First-principles data

## rhombohedral Cr2S3 (space group R-3), (11-26) surface, ending in 3 S over Cr
r2SCAN results
filled surface states above valence top: 0.22 eV
empty surface states below conduction bottom: 0.20 eV
tensile surface stress averaged over directions: 0.9 N/m

## marcasite FeTe2 (space group #58), Br dopant on a Te site
r²SCAN with HSE06 band edges results
transition level above valence band (+1/0): 0.33 eV
transition level below conduction band (+1/0): 0.76 eV
transition level above valence band (0/-1): 0.78 eV
transition level below conduction band (0/-1): 0.31 eV

## W (space group Im-3m), Mg migration by the vacancy mechanism, bcc, on W's site, paired with a vacancy of W
r2SCAN results
migration barrier (in all three dimensions): 1.93 eV
top of the highest hop in which the guest moves: 0.68 eV
activation energy of diffusion: 5.38 eV
vacancy formation energy: 3.67 eV
solute-vacancy binding energy (positive if they attract): 0.22 eV

## RhSnS (rhodium tin sulfide) (space group #14), Cl dopant on a S site
r²SCAN with HSE06 band edges results
remark: further charges may be stable
unpaired electrons (charge +1): 0.00
unpaired electrons (charge 0): 1

## Zr2NiPdCu2In2 (space group #115), (001)-oriented surface, terminated by ZrIn over NiCu and, on the other side, terminated by PdCu over ZrIn
r2SCAN results
mean surface energy: 1.77 J/m²
mean tensile surface stress averaged over directions: 2.7 N/m

## B4C (space group #8), O dopant on a C site, Wyck. 2a, frac. coords. 0.57 0 0.92, most defect-favoring growth limit
r²SCAN with HSE06 band edges results
remark: further charges may be stable
formation energy with Fermi level at valence band top (charge +1): 2.54 eV
formation energy with Fermi level at valence band top (charge 0): 2.70 eV
formation energy with Fermi level at valence band top (charge -1): 6.65 eV
formation energy with Fermi level at valence band top (charge -2): 10.54 eV

## Ba2MgSeO6 (space group Fm-3m), (100) surface, ending in O over 2 Ba, from the bulk band edges
HSE06 results
ionization potential: 4.44 eV

## Ti6C5O (space group #12)
r2SCAN results
nearest neighbours (Ti–C): 2.10 Å
nearest neighbours (Ti–O): 2.20 Å

## Y10IrAl3 intermetallic (space group #194), neutral Ir-site vacancy, Ir-rich growth conditions
r2SCAN results
unrelaxed formation energy: 3.37 eV

## Pr2Mn3Sb4S12 (space group #2), (-131)-oriented surface, terminated by S over PrSb
r2SCAN results
remark: 4f moments left out
moment within spheres of topmost atoms (Mn): 4.13 μB

## HgCd2SeS2 (space group #36), F dopant on a S site, growth conditions most conducive to defect formation
r²SCAN+rVV10 with HSE06 band edges results
formation energy with Fermi level in mid gap: 0.58 eV

## thortveitite-type Ca2As2O7, (010)-oriented surface, terminated by Ca over 2 O
r2SCAN results
outer atoms move out from slab middle (Ca): -0.22 Å

## Na4Be2SnSi6O18·2H2O (space group C2/c), (100) surface, ending in half a plane of Be over 2 O, from the bulk band edges
HSE06 results
ionization potential: 8.07 eV

## ordered SnSe0.5S1.5 (space group #166)
r²SCAN+rVV10 results
layer ionisation energy: 6.81 eV
layer electron affinity: 5.22 eV
layer thickness between outermost nuclei: 3.25 Å
layer strain when freed: -0.2 %
layer spacing in the crystal: 6.13 Å
shortest contact between layers: 3.74 Å

## CdI (space group P-3m1)
r²SCAN+rVV10 results
exfoliation energy: 12.2 meV/Å²
exfoliation energy: 48 meV/atom
exfoliation energy from a better stacking: 12.5 meV/Å²

## Mg5ZnO6 (magnesium zinc oxide) (space group #12), Co dopant on a Mg site, Wyck. 2a, frac. coords. 0 0 0, most defect-favoring growth limit
r²SCAN with HSE06 band edges results
remark: further charges may be stable
formation energy with Fermi level in mid gap: 0.43 eV

## TmIr3B2 (thulium iridium boride) (space group #191), (0001)-oriented surface, terminated by half a layer of Ir over TmB2
r2SCAN results
work function: 4.36 eV

## Heusler ScPd2Sn, (110)-oriented surface, terminated by ScPd2Sn over ScPd2Sn
r2SCAN results
outer atoms move out from slab middle (Sc): 0.02 Å
outer atoms move out from slab middle (Pd): -0.15 Å
outer atoms move out from slab middle (Sn): 0.07 Å

## Cu2AlBSe4 (space group #82), Cu-site vacancy, 2c (0, 0.5, 0.25)
HSE06 results
transition level above valence band (0/-1): 0.10 eV
transition level below conduction band (0/-1): 2.54 eV

## antifluorite Mg2Ge, Ga dopant on a Ge site, growth conditions most conducive to defect formation
r²SCAN with HSE06 band edges results
formation energy with Fermi level in mid gap: 0.30 eV

## AgCu2MnSe4 (silver copper manganese selenide) (space group #121), (001)-oriented surface, terminated by half a layer of Cu over 2 Se
r2SCAN results
outer atoms move out from slab middle (Cu): -2.69 Å

## IrSiTe (space group #14), (010)-oriented surface, terminated by Si over Te
r2SCAN results
filled surface states above valence top: 0.35 eV
empty surface states below conduction bottom: 0.37 eV
tensile surface stress averaged over directions: 0.0 N/m

## Bi3GeS6 (space group #36)
r²SCAN+rVV10 results
states at Fermi level with spin-orbit coupling: 0.27 per eV per atom

## CuNiSbS3 (space group P212121), Eu on Sb's site
r²SCAN with HSE06 band edges results
unpaired electrons (charge 0): 6
unpaired electrons (charge -1): 7

## rutile GeO2 (space group P42/mnm), vacancy of Ge next to a vacancy of O
r2SCAN results
remark: v_Ge–v_O(+2) can rearrange into a lower defect; the host may rearrange around v_Ge–v_O(+2); a lower state of v_Ge–v_O(+2) may be missing; the host may rearrange around v_Ge–v_O(+1); v_Ge–v_O can rearrange into a lower defect
transition level above valence band (+2/+1): -0.06 eV

## Zn2Ge3O8 (space group P4332), (110) surface, ending in half a plane of Ge4O4 over 2 O
r2SCAN results
outer atoms move out from slab middle (Ge): -0.56 Å
outer atoms move out from slab middle (O): -0.01 Å

## In2(CN2)3 (space group R-3c), Mg on In's site
r²SCAN with HSE06 band edges results
remark: further charges may be stable
unpaired electrons (charge 0): 1
unpaired electrons (charge -1): 0.00

## ZnCo(TeO3)Br2 (space group #56)
HSE06 results
computed layer band gap: 4.30 eV

## BaS3 (barium sulfide) (space group #18), (010)-oriented surface, terminated by half a layer of S over S, from the bulk band edges
HSE06 results
ionization potential: 6.26 eV

## Sr3ScRhO6 (strontium scandium rhodium oxide) (space group #167), neutral Sc-site vacancy, Sc-rich growth conditions
r2SCAN results
unrelaxed formation energy: 11.94 eV
change of net moment: 2.9 μB

## UTiCl6 (uranium titanium chloride) (space group #12)
r²SCAN+U+rVV10 results
layer thickness between outermost nuclei: 3.56 Å
layer spacing in the crystal: 5.47 Å
shortest contact between layers: 3.69 Å

## SnS2 (space group R-3m), Sb on Sn's site, site 3a at 0 0 0
r²SCAN+rVV10 with HSE06 band edges results
emission width at 300 K (hole capture at charge 0): 0.34 eV